Simulation summary

β-manganese pyrovanadate, neutral vacancy on the oxygen sublattice (3-fold site), periodic cell with 33 atoms by GGA-PBE → max. displacement of host atoms 0.452 Å
Si2CGe [P3m1], neutral H interstitial, 32-atom cell by r²SCAN → max. displacement of host atoms 0.511 Å
MoNbSi$_6$W [No. 42], neutral boron in an interstitial position, periodic cell with 27 atoms by r²SCAN → max. displacement of host atoms 0.253 Å
rutile GeO2 [P42/mnm], neutral O interstitial, under -2% of biaxial strain in the (001) plane, 24-atom cell by GGA-PBE → max. displacement of host atoms 0.605 Å
AsHg$_3$ISSe$_3$ [No. 186], neutral mercury self-interstitial, periodic cell with 36 atoms by GGA-PBE → max. displacement of host atoms 0.622 Å
AsGaInN [No. 160], neutral vacancy on the nitrogen sublattice, periodic cell with 28 atoms by GGA-PBE → max. displacement of host atoms 0.553 Å
ordered Hf$_{0.25}$Zr$_{0.75}$O$_2$ [No. 38], neutral vacancy on the oxygen sublattice (site 6 of 6), periodic cell with 24 atoms by r²SCAN → max. displacement of host atoms 0.079 Å
tetragonal lead titanium oxide [No. 99], neutral lead self-interstitial, periodic cell with 30 atoms by GGA-PBE → max. displacement of host atoms 1.199 Å
BaHfO2S [P4mm], neutral Hf interstitial, 30-atom cell by GGA-PBEsol → max. displacement of host atoms 0.524 Å
InAlN2 [I-42d], neutral Al interstitial, 32-atom cell by GGA-PBEsol → max. displacement of host atoms 0.459 Å
F$_8$Mg$_3$Ni [No. 10], neutral hydrogen in an interstitial position, periodic cell with 24 atoms by GGA-PBEsol → max. displacement of host atoms 0.692 Å
NaAlI$_4$ (sodium tetraiodoaluminate) [No. 62], neutral vacancy on the iodine sublattice (site 1 of 3), periodic cell with 24 atoms by r²SCAN → max. displacement of host atoms 0.208 Å
PS$_3$Zn [No. 12], neutral phosphorus self-interstitial, periodic cell with 30 atoms by PBE+D3(BJ) → max. displacement of host atoms 1.608 Å
Al$_2$AsGa$_2$P$_3$ [No. 6], neutral arsenic self-interstitial, periodic cell with 32 atoms by GGA-PBEsol → max. displacement of host atoms 0.874 Å
HfO2 [P42/nmc], neutral Cu interstitial, 24-atom cell by GGA-PBEsol → max. displacement of host atoms 0.200 Å
1T-tin(IV) selenide, neutral selenium self-interstitial, periodic cell with 27 atoms by PBE+D3(BJ) → max. displacement of host atoms 0.698 Å
Al$_2$GaInO$_6$ [No. 146], neutral aluminum self-interstitial, periodic cell with 40 atoms by GGA-PBEsol → max. displacement of host atoms 0.940 Å
chalcopyrite magnesium silicon nitride, neutral nitrogen self-interstitial, periodic cell with 32 atoms by r²SCAN → max. displacement of host atoms 0.629 Å
As$_2$BeGe [No. 156], neutral hydrogen in an interstitial position, periodic cell with 36 atoms by GGA-PBEsol → max. displacement of host atoms 0.331 Å
hexagonal magnesium diboride, neutral oxygen in an interstitial position, periodic cell with 24 atoms by DFT-LDA → max. displacement of host atoms 0.207 Å
AlN (aluminum nitride) [No. 225], neutral nitrogen self-interstitial, periodic cell with 32 atoms by GGA-PBE → max. displacement of host atoms 0.642 Å
Ga$_3$GeInO$_8$ [No. 1], neutral oxygen self-interstitial, periodic cell with 26 atoms by DFT-LDA → max. displacement of host atoms 0.993 Å
CuAu-ordered GaP$_{0.5}$As$_{0.5}$, neutral hydrogen in an interstitial position, 32-atom supercell at +1% (001) epitaxial strain by GGA-PBE → max. displacement of host atoms 0.469 Å
ordered Sn$_{0.75}$Ge$_{0.25}$O$_2$ [No. 65], neutral hydrogen in an interstitial position, periodic cell with 24 atoms by GGA-PBE → max. displacement of host atoms 0.289 Å
ordered Sn$_{0.0625}$Ge$_{0.0625}$Si$_{0.875}$ [No. 111], neutral germanium self-interstitial, periodic cell with 32 atoms by GGA-PBEsol → max. displacement of host atoms 0.175 Å
rocksalt gallium(III) nitride, neutral nitrogen self-interstitial, periodic cell with 32 atoms by GGA-PBE → max. displacement of host atoms 0.637 Å
fluorite-type platinum dialuminide [No. 225], neutral platinum self-interstitial, periodic cell with 48 atoms by GGA-PBEsol → max. displacement of host atoms 0.092 Å
wurtzite zinc(II) selenide, neutral carbon in an interstitial position, periodic cell with 36 atoms by GGA-PBE → max. displacement of host atoms 1.090 Å
Ge$_2$HfLi$_2$Sr [No. 189], neutral vacancy on the strontium sublattice, periodic cell with 36 atoms by GGA-PBE → max. displacement of host atoms 0.256 Å
cubic Ag2O [Pn-3m], neutral H interstitial, 24-atom cell by GGA-PBE → max. displacement of host atoms 0.861 Å
Mg$_3$MnTe$_4$ [No. 115], neutral manganese self-interstitial, periodic cell with 32 atoms by DFT-LDA (remark: doubtful: the result may have an error that comes from the set-up or the analysis) → max. displacement of host atoms 2.404 Å
Mo$_3$N$_4$V [No. 164], neutral boron in an interstitial position, periodic cell with 32 atoms by r²SCAN → max. displacement of host atoms 0.190 Å